DFT results

[PBEsol] molybdenum(IV) sulfide, nanosheet (remark: without LO-TO splitting): highest optical phonon frequency at Γ = 472 cm⁻¹
[PET-OMAD-S (machine-learned potential)] PbNbO3 (space group Pm-3m), on the lattice of BaNbO3: bulk modulus B_0 = 172 GPa
[PET-OMat-S (machine-learned potential)] Ca2FeNbO6 (space group Pmm2): bulk modulus B_0 = 95 GPa
[LDA] Sr2HfZrO6 (space group Amm2) (remark: doubtful): hole effective mass (harmonic mean over directions) = 1.320 m0
[PET-OMat-S (machine-learned potential)] RbNb2O6 (space group Fd-3m): G_Hill = 55.90 GPa, aggregate Young's modulus Y (VRH) = 138.5 GPa, c11 = 150.0 GPa, c12 = 57.76 GPa, c44 = 63.57 GPa, Poisson's ratio ν_H in the Hill approximation = 0.239
[PBE+D3(BJ)] ferrous sulfide (space group P4/nmm): E_form = -0.59 eV atom⁻¹; vs experiment: FeS (α, P-62c): formation enthalpy = -23.9 kcal/mol, or -0.518 eV/atom (298 K)
[rev-vdW-DF2] AlB3N2As2 (space group P3m1), same cell size and shape as AlB3N2P2: DOS within ~0.2 eV of E_F = 0.199 states/eV per atom
[revPBE+D3(BJ)] AgBiSeTe (space group R3m), +1.2% biaxial strain in the (11-20) plane: hole effective mass (harmonic mean over directions) = 0.265 m0, energy difference ΔE with respect to the unstrained lattice = 0.436 meV per atom, mean in-plane normal stress in the tension-positive convention = 0.194 GPa
[LDA] lanthanum indate (space group R-3c), ε_[0001] = -1%, uniaxial: theoretical E_gap = 2.93 eV
[SevenNet-l3i5 (machine-learned potential)] MgZrRuGa (space group F-43m): atomic volume = 17.3 A^3/atom
[PET-OMAD-S+D3(BJ) (machine-learned potential)] CsPbCl2Br (space group P4/mmm), +2.4% biaxial (100) strain at constant perpendicular cell length: energy difference ΔE with respect to the unstrained lattice = 7.909 meV per atom, mean in-plane normal stress in the tension-positive convention = 1.367 GPa
[PBEsol] NiPtAg6Cu8 (space group Pm), -1.2% (010) biaxial strain: DOS within ~0.4 eV of E_F = 0.390 states/eV per atom, mean in-plane normal stress in the tension-positive convention = -2.484 GPa
[SevenNet-0 (machine-learned potential)] post-perovskite CaRhO3: atomic volume = 11.5 A^3/atom
[PET-MAD-S 1.6 (machine-learned potential)] NaLiClI (space group P4/mmm): E_form = -1.76 eV atom⁻¹
[revTPSS] Ta2NbN3 (space group P-6), +1% (10-10) biaxial strain (remark: doubtful: the average over energy may be far from the value at the Fermi level itself, and can even change the other way): DOS within ~0.2 eV of E_F = 0.106 states/eV per atom
[vdW-DF-cx] nickel dichloride (space group Fm-3m): net magnetization = 0.67 μ_B/atom
[SevenNet-l3i5 (machine-learned potential)] KNaCo4Se4 (space group C2/m), +1.5% (001) biaxial strain: energy difference ΔE with respect to the unstrained lattice = 1.771 meV per atom, mean in-plane normal stress in the tension-positive convention = 0.960 GPa
[PBEsol] ZrCu2Al (space group Fm-3m), same cell size and shape as ZrCu2Cd: theoretical E_gap = 0.00 eV
[LDA] vanadium disulfide, nanosheet, in-plane strain: -1.2%, biaxial (remark: doubtful): DOS within ~0.2 eV of E_F = 0.767 states/eV per atom, largest single-site spin moment (m_max) = 0.000 Bohr magnetons
[PBE+rVV10L] cubic tungstic oxide, +1.6% (110) biaxial strain: lowest optical phonon frequency at Γ (imaginary shown as negative) = -343.2 cm⁻¹
[vdW-DF-cx] AuAlNCl (space group R3m), same cell size and shape as AgAlNCl: DOS within ~0.2 eV of E_F = 0.533 states/eV per atom
[rev-vdW-DF2] MoTeO6 (space group Pmn21), -2% (010) biaxial strain: atomic volume = 12.0 A^3/atom
[GW (G0W0@PBE)] GaCu2InO4 (space group P-3m1): theoretical E_gap = 1.45 eV
[EAM (force field)] Pt2CuAl (space group P4/mmm), ε_[001] = +1.2%, uniaxial (remark: doubtful: it relaxed to a cell whose proportions differ from the given one's by over 8%): energy difference ΔE with respect to the unstrained lattice = 0.744 meV per atom, uniaxial tensile stress (negative in compression) = 1.444 GPa